Calculated properties

DFT-PBEsol run on Zn3PbSe4 (Pm-3m) (remark: doubtful: two programs disagree under PBEsol) finished: k (589 nm) = 2.938
DFT-PBEsol run on hexagonal CoAl3(0001) surface (P63/mmc), 7.5 Å thin film finished: E_vac − E_F = 3.6 eV
hybrid DFT (HSE06) run on rhombohedral MgYRh4Sb2(11-20) surface (R-3m), 4.4 Å thin film (remark: doubtful: it includes the strain energy of another functional's geometry) finished: surface energy γ = 1.1 J/m^2
DFT (LDA) run on monoclinic TiSnS4(0 0 1) surface (P21/c), 9.1 Å thin film finished: calculated electronic band gap = 0.0 eV
TM run on hexagonal Rb2Ag2SeTe (P-6m2), neutral Ag antisite on the Te site, 24-atom supercell (remark: doubtful) finished: total spin magnetic moment of the cell = 0.321 μB, largest local magnetic moment (spin contribution) = 0.029 μB
DFT-PBEsol run on cubic AuAg3In8 (Pm-3m) finished: atomic volume = 23 A^3/atom
hybrid DFT (HSE06) run on tetragonal WRuCu2 (P4/mmm) finished: DOS within ~0.4 eV of E_F = 0.499 states/eV per atom, VRH shear modulus G = 63.67 GPa, polycrystalline Young's modulus (Hill) = 175.0 GPa, elastic stiffness coefficient c11 = 323.7 GPa, elastic stiffness coefficient c12 = 284.6 GPa, elastic stiffness coefficient c13 = 168.4 GPa
r2SCAN+rVV10 run on trigonal W2CrSe4Te2 (P3m1), neutral Se vacancy (site 3 of 4), 36-atom supercell (remark: doubtful) finished: mean outward displacement of first-shell atoms from the defect site = -0.089 angstrom, maximum host-atom displacement = 0.342 angstrom